Simulation summary

GGA-PBEsol run on WMo6 (I4/mmm) finished: lowest optical-branch frequency at the BZ center (negative for an imaginary mode) = 87.86 cm⁻¹
GGA-PBEsol run on GaAlTe3 (#9) finished: lowest optical-branch frequency at the BZ center (negative for an imaginary mode) = 36.60 cm⁻¹
GGA-PBEsol run on FeCo3Pd2 (P3m1) finished: lowest optical-branch frequency at the BZ center (negative for an imaginary mode) = -37.50 cm⁻¹
PET-MAD-S 1.6 (machine-learned potential) run on Mg6AuGa (#139) finished: lowest optical-branch frequency at the BZ center (negative for an imaginary mode) = -41.42 cm⁻¹